Q: What does r²SCAN+rVV10 give for In₃PAs₂ (C222) (remark: doubtful: it includes the strain energy of another functional's geometry)?
A: The total energy with respect to the C2221-ordered phase is 1.205 meV atom⁻¹.